Calculated properties

Within PBEsol, the (11-20) surface of HgCd (space group R-3m) (3.5 Å film) is found to have a calculated band gap of 0.0 eV.

Within r2SCAN, the (111) surface of bcc potassium (12.1 Å slab) (remark: doubtful: it includes the strain energy of another functional's geometry) is found to have a specific surface energy of 0.1 J m⁻². In the lab, K (bcc, Im-3m) shows a mean surface energy of 0.149 J/m².

A neutral Zn vacancy in defect chalcopyrite ZnGa2S4 (space group I-4) (35-atom cell) was studied in PBEsol (remark: doubtful: the moment doesn't fit the electron count, so bands are partly filled on this k-mesh), where its net spin magnetic moment per cell equals 1.714 μB and its maximum atom-resolved spin moment equals 0.189 μB.

Within r2SCAN+rVV10, a sheet of PtS2 (space group P-3m1) (4 layers) is found to have an EA of 4.9 eV.

Within PBEsol, the (11-20) surface of AgCuAl2 (space group No. 187) (4.3 Å slab) is found to have an average nearest-neighbor distance of 2.492 angstrom, a vertical distance between the film's topmost and bottommost nuclei of 2.850 angstrom and a shortest interatomic contact of 2.374 angstrom.

Within LDA, the (001) surface of MnP-type PdSi (space group Pnma) (12.2 Å film) is found to have a work function φ of 4.7 eV.

The (010) surface of Ti2CN (space group Cmmm) (10.6 Å film) was studied in r2SCAN, where its work function φ equals 3.4 eV.

rock-salt ScN (space group Fm-3m) was studied in LDA, where its mean density of states in a window of roughly ±0.4 eV centred on EF equals 0.041 states/eV per atom, its G_Hill equals 177.9 GPa, its Young's modulus (Voigt–Reuss–Hill average) equals 423.4 GPa, its C11 equals 467.7 GPa, its C12 equals 107.7 GPa and its C44 equals 176.5 GPa.

Ag substituting for Ni in Hf2PtNiGe2 (space group P-4m2) (1 in 4) was studied in optB88-vdW (remark: doubtful: it includes the strain energy of another functional's geometry), where its substitution energy E_sub equals 2.4 eV.

Within RPBE, RuCu4Al10 (space group R-3m) is found to have a mean density of states in a window of roughly ±0.4 eV centred on EF of 0.341 states/eV per atom.

Within SevenNet-l3i5 (machine-learned potential), the (110) surface of MgAgAs-type TiPtGe (6.4 Å slab) is found to have a specific surface energy of 1.4 J m⁻².

Within PBEsol, ZnGeHf2O6 (space group No. 146) (remark: doubtful: the cell is unstable against strain in DFT) is found to have a C11 of 222.0 GPa, a C12 of 238.4 GPa, a C13 of 130.4 GPa, a C33 of 221.9 GPa and a C44 of 65.52 GPa.

The (111) surface of diamond cubic silicon (hydrogen-terminated film, 15.7 Å thick) was studied in PBE, where its VBM depth below vacuum equals 4.7 eV.

Within PBEsol, Au substituting for Zn (Au_Zn) in ZnN2O6 (space group No. 205) (1/4 substitution) is found to have a net spin magnetic moment per cell of 1 μB and a maximum atom-resolved spin moment of 0.511 μB.

Within PBE, the (001) surface of Ru2Al3 (space group I4/mmm) (21.5 Å film) is found to have an average nearest-neighbor distance of 2.549 angstrom, a vertical distance between the film's topmost and bottommost nuclei of 19.80 angstrom and a shortest interatomic contact of 2.489 angstrom.

Sb substituting for S (Sb_S) in Cd3SSe2 (space group No. 164) (1/4 substitution) was studied in LDA, where its mean density of states in a window of roughly ±0.4 eV centred on EF equals 0.268 states/eV per atom.

Within r2SCAN, the (110) surface of HfOs (space group No. 221) (11.4 Å slab) is found to have a mean density of states in a window of roughly ±0.2 eV centred on EF of 0.550 states/eV per atom.

Within LAK, P substituting for N (P_N) (site 1 of 2) in Hf4N3 (space group No. 139) (doped with 16.7% phosphorus) is found to have a mean density of states in a window of roughly ±0.4 eV centred on EF of 0.421 states/eV per atom.

CdAgAsO4 (space group Cmcm) was studied in r2SCAN, where its harmonic mean of the directional hole effective masses equals 1.732 m_0.

Within PBEsol, the (110) surface of Hf2Ni3Si4 (space group No. 64) (7.2 Å slab) is found to have a work function φ of 4.5 eV.

A free-standing 2D crystal of tetradymite-type Sb2SeTe2 (space group No. 166) (2 monolayers) was studied in PBE+D3(BJ), where its cleavage energy equals 0.5 J m⁻².

Within LDA, the (001) surface of LiAlO2 (lithium aluminum oxide) (space group No. 92) (7.8 Å slab) (remark: doubtful: it includes the strain energy of another functional's geometry) is found to have a specific surface energy of 1.9 J m⁻².

The (0001) surface of α-gallium(III) oxide (space group No. 167) (6.7 Å slab) was studied in HSE06@PBE, where its VBM depth below vacuum equals 8.5 eV.

A neutral native Cu interstitial (Cu_i) in Al2Cu (space group No. 164) (Cu-rich limit, 27-atom supercell) was studied in PBE, where its ΔEf equals 1.5 eV.